Computed values

anti-CdCl2-type diyttrium carbide by r2SCAN+D4 -> formation energy from the elements -0.42 eV/atom
InPSSi [No. 36] by r2SCAN+rVV10 -> formation energy from the elements -0.36 eV/atom
MnRuSn [F-43m] by r2SCAN -> formation energy from the elements -0.01 eV/atom
bismuth pyrotitanate [No. 19] by r2SCAN+U -> formation energy from the elements -2.44 eV/atom
CsB3Se5 [P212121] by r2SCAN+rVV10 -> formation energy from the elements -0.47 eV/atom
La2GeTe [R-3m] by r2SCAN+rVV10 -> formation energy from the elements -1.49 eV/atom
Se8S [P2/c] by r2SCAN+rVV10 -> formation energy from the elements 0.03 eV/atom
LuInN2 [P3m1] by r2SCAN -> formation energy from the elements -0.95 eV/atom